{"compound": "CrAlMgO4 spinel", "space_group": "#74", "method": "r²SCAN+U", "elastic stiffness constant C11 [GPa]": 339, "elastic stiffness constant C12 [GPa]": 86.8, "elastic stiffness constant C13 [GPa]": 147, "elastic stiffness constant C22 [GPa]": 320, "elastic stiffness constant C23 [GPa]": 163, "elastic stiffness constant C33 [GPa]": 289}